Task: estimate the r²SCAN+rVV10 with HSE06 band edges result for R-3 BaSnF6(01-12) on Fd-3m Si(100), fit 3.
Answer: valence offset (film less substrate) -6.65 eV and conduction offset (film less substrate) -0.0174 eV

Q: What does r²SCAN+rVV10 with HSE06 band edges give for I4_1/a CaWO4(001) with a F-43m GaP(110) overlayer, fit 2?
A: The valence offset (film less substrate) is 3.30 eV and the conduction offset (film less substrate) is -0.0634 eV.

Task: estimate the r²SCAN+rVV10 result for an I4/mmm Ca4Bi2O(001)/Fd-3m Ge(111) junction.
Answer: work of separation 1.04 J/m², shortest distance across 2.85 Å and interface dipole -1.53 eV

Q: What does r²SCAN+rVV10 give for a F-43m TbNiSb(110)/Cc Cu2SiSe3(010) junction?
A: The work of separation is 1.49 J/m², the shortest distance across is 2.15 Å and the interface dipole is -1.19 eV.

Task: estimate the r²SCAN+rVV10 result for a Mg(OH)2/PtSeTe heterobilayer.
Answer: binding energy 13.2 meV/Å², spacing 2.68 Å and interface dipole -0.221 eV

Q: What does r²SCAN+rVV10 with HSE06 band edges give for Cccm SrGa2Te4(010) on P63mc ZnO(0001)A?
A: The valence offset (film less substrate) is 1.30 eV and the conduction offset (film less substrate) is -0.377 eV.

Q: What does r²SCAN+rVV10 give for I4/mmm Sr4P2O(001) on Fm-3m CaO(100)?
A: The work of separation is 0.636 J/m², the shortest distance across is 2.55 Å and the interface dipole is 1.07 eV.

Q: What does r²SCAN+rVV10 give for P4/mmm FePt(100) on Cc Cu2SnS3(010) (remark: this method failed a lab check: work of separation)?
A: The work of separation is 1.96 J/m².

Task: estimate the r²SCAN+rVV10 with HSE06 band edges result for R3m Sb2TeSe2(0001) with a P2_1 HfZrO4(001) [ferroelectric hafnia (100)] overlayer.
Answer: valence offset (film less substrate) -3.67 eV and conduction offset (film less substrate) 1.55 eV

Q: What does r²SCAN+rVV10 give for a Pnma BiCuS2(001)/Fm-3m LaP(100) junction?
A: The work of separation is 0.962 J/m², the shortest distance across is 2.20 Å and the interface dipole is 0.975 eV.

Q: What does r²SCAN+rVV10 give for an I4/mmm In(101)/Fd-3m ZnAl2O4(111) junction?
A: The shortest distance across is 2.24 Å.

Q: What does r²SCAN+rVV10 with HSE06 band edges give for the I4_1/amd Sn(100)/Fm-3m PoO2(111) contact (remark: this method failed a lab check: a barrier's change between two metals on one substrate)?
A: The hole barrier is 2.44 eV.

Task: estimate the r²SCAN+rVV10 with HSE06 band edges result for P6_3/mmc Al5C3N(0001) with a R-3m Sr3V2O8(0001) overlayer.
Answer: valence offset (film less substrate) -3.24 eV and conduction offset (film less substrate) -0.311 eV

Task: estimate the r²SCAN+rVV10 result for CuZn2AlSe4 (I-42m).
Answer: bulk modulus 71 GPa

Q: What does r²SCAN+rVV10 give for an I4/mmm In(110)/Cmcm TiSi2(010) junction?
A: The work of separation is 1.88 J/m², the shortest distance across is 2.63 Å and the contact potential is 0.188 eV.

Q: What does r²SCAN+rVV10 give for Fm-3m Pt(100) on Pm-3m SrTiO3(100), fit 4?
A: The shortest distance across is 2.07 Å and the interface dipole is 1.13 eV.